DFT results

TiF4 in Pnma
functional: RPBE//rev-vdW-DF2
remark: not checked against measurements; has imaginary modes
heat of formation: -3.27 eV per atom
observed: formation enthalpy -1649.3 kJ/mol (298.15 K)

heavily germanium-doped 3C-SiC (F-43m) with 0.926% carbon-site substitution (4.5×10²⁰ cm⁻³), neutral impurities periodically arranged on sites of -43m symmetry, cell dimensions from r2SCAN for the undoped crystal
functional: r²SCAN
remark: not checked against measurements
average first-shell distance around germanium: 2.166 Å
Ge off-centering distance: 0.00 Å
average bond length of the replaced host atom before doping: 1.887 Å

the Σ25 (710)[001] symmetric tilt grain boundary in fcc Cu
functional: r²SCAN
remark: a lower structure may exist
shortest Cu–Cu interatomic distance: 2.32 Å

Ti-doped monoclinic Hf0.5Zr0.5O2 (P21/c) with 12.5% of cation sites substituted, zero pressure, one Hf14Zr14Ti4O64 SQS
functional: r²SCAN+rVV10
remark: not checked against measurements
energy above the polar orthorhombic phase (Pca2_1): -44.3 meV per formula unit